Simulation summary

| Formula | Space group | System | Method | Remark | Result |
|---|---|---|---|---|---|
| YLuInSc3Pd6 | Imm2 | - | optB88-vdW | - | density of states within about 0.4 eV of the Fermi level 0.608 states/eV per atom |
| GeSb<sub>4</sub>STe<sub>6</sub> | No. 164 | substitutional Pb impurity at the Sb site (next to 6 Te), sublattice concentration 1/12 | PET-OMat-S (machine-learned potential) | doubtful: it includes the strain energy of another functional's geometry | substitution energy -0.47 eV |
| TaRh<sub>2</sub>Al | - | (110)-cut slab, thickness ≈ 10 Å, Ga substituted for the outermost Al | r²SCAN | - | density of states within about 0.2 eV of the Fermi level 0.673 states/eV per atom |
| La2Ni2Sn | P4/mbm | (100) surface, 7.5 Å film | HSE | doubtful: it includes the strain energy of another functional's geometry | surface energy 1.12 J/m² |
| MgZn2O3 | P-3m1 | neutral Zn vacancy (site 2 of 2), 48-atom cell | GGA-PBEsol | - | net spin moment of the cell 1.906 μB; largest spin moment on one atom 0.168 μB |
| ScFe<sub>4</sub>P<sub>2</sub> | No. 136 | (100) surface plane, 10.2-Å-thick slab | LDA | - | work function 5.05 eV |
| UO<sub>2</sub>F<sub>2</sub> (uranyl difluoride) | No. 166 | ultrathin sheet, 3 ML | HSE06+D3(BJ) | - | calculated band gap 5.02 eV |
| wurtz-stannite MgCu<sub>2</sub>SiS<sub>4</sub> | - | substitutional Ir impurity at the Mg site, sublattice concentration 1/4 | optB86b-vdW | - | net spin moment of the cell 0.998 μB; largest spin moment on one atom 0.525 μB |
| 3R-calcium digermanide | No. 166 | (11-20) surface plane, 9.9-Å-thick slab | r²SCAN | - | mean distance to the nearest neighbour 2.657 Å; distance between the film's outermost nuclei 8.014 Å; shortest distance between two atoms 2.420 Å |
| NaHgPbSb | F-43m | Sn substituting for Sb, 1 in 8 | HSE | doubtful | substitution energy 0.63 eV |
| SrCu<sub>3</sub>Ge<sub>2</sub> | No. 12 | - | GGA-PBEsol | - | bulk modulus 80 GPa |
| In<sub>2</sub>Al<sub>2</sub>P<sub>3</sub>As | No. 156 | substitutional Sn impurity at the Al site (next to 1 As and 3 P), sublattice concentration 1/8 | HSE | doubtful | calculated widest gap near the Fermi level 0.683 eV; net spin moment of the cell 0.500 μB; largest spin moment on one atom 0.101 μB |
| Nb<sub>2</sub>Co<sub>2</sub>In | No. 127 | (101) surface plane, 7.0-Å-thick slab | GGA-PBEsol | - | work function 3.97 eV |
| TaNb<sub>3</sub>SeS<sub>11</sub> | No. 6 | - | r²SCAN+D3(BJ) | - | calculated band gap 0.00 eV |
| MgRhIn<sub>2</sub> | No. 63 | neutral N at an interstitial site, 24-atom supercell, elemental reference states | r²SCAN | - | formation energy 0.74 eV |
| Hf<sub>2</sub>Cr<sub>3</sub>Si | No. 194 | substitutional Y impurity at the Hf site, 25% Y doping | HSE | - | density of states within about 0.4 eV of the Fermi level 0.675 states/eV per atom |
| Bi<sub>2</sub>AsS | No. 166 | (11-20) surface plane, 8.0-Å-thick slab | HSE12s+SOC | doubtful: it includes the strain energy of another functional's geometry | surface energy 0.26 J/m² |
| Hf<sub>4</sub>MoGe<sub>3</sub> | No. 140 | - | HSEsol | - | calculated band gap 0.00 eV |
| Y2HfIr3 | P4/mmm | - | HSEsol | doubtful | density of states within about 0.4 eV of the Fermi level 0.283 states/eV per atom |
| ZrF4 | I41/amd | - | r²SCAN | - | calculated widest gap near the Fermi level 6.513 eV; calculated gap between filled and empty levels 6.513 eV |
| Ni<sub>4</sub>AuIn | No. 216 | substitutional Hg impurity at the Au site, sublattice concentration 1/4 | r²SCAN | not the ground state; doubtful | lattice constant a 6.803 Å; mean distance from the doped site to its 16 nearest neighbours 2.865 Å; change in volume per atom 0.957 % |
| Sr<sub>2</sub>AuAl | No. 160 | - | r²SCAN | - | volume 35.9 Å³ per atom |
| ZrPt<sub>2</sub>S<sub>2</sub>Se<sub>4</sub> | No. 8 | ultrathin sheet, 4 ML | sX-LDA | doubtful | electron affinity 5.21 eV |
| BaRh<sub>2</sub>Sb | No. 166 | (11-20) surface plane, 6.7-Å-thick slab | GGA-PBEsol | - | surface energy 1.08 J/m² |
| Zn2SSe | Pm | neutral Se-on-S antisite (site 3 of 4), 32-atom cell | HSE | - | calculated widest gap near the Fermi level 2.608 eV; calculated gap between filled and empty levels 2.608 eV |
| Ag5Cu3 | I4mm | (100) surface, 7.9 Å film | r²SCAN | - | mean distance to the nearest neighbour 2.588 Å; distance between the film's outermost nuclei 6.221 Å; shortest distance between two atoms 2.422 Å |
| Pb<sub>4</sub>Cd<sub>2</sub>SnTe<sub>7</sub> | No. 8 | - | GGA-PBEsol | - | lattice constant a 7.719 Å; lattice constant b 4.455 Å; lattice constant c 25.50 Å |
| In<sub>3</sub>Ga<sub>4</sub>P<sub>3</sub>As<sub>4</sub> | No. 8 | - | GGA-PBEsol | - | calculated gap between filled and empty levels 0.000 eV |
| ordered Hf<sub>0.6</sub>Zr<sub>0.4</sub>Se<sub>2</sub> | - | neutral vacant Se site (site 3 of 5) in a sheet, 30 atoms per supercell | HSEsol | doubtful | work function 4.77 eV |
| Y<sub>2</sub>Ni<sub>2</sub>AlGa<sub>3</sub> | No. 8 | - | r²SCAN | - | formation energy -0.70 eV per atom |
| Sr<sub>2</sub>Mg<sub>6</sub>Sn<sub>3</sub> | No. 189 | (10-10) surface plane, 22.4-Å-thick slab | r²SCAN | - | calculated band gap 0.00 eV |
| InSbSe<sub>3</sub> | - | neutral vacant Sb site in a sheet, 20 atoms per supercell | mBEEF | doubtful | work function 5.99 eV |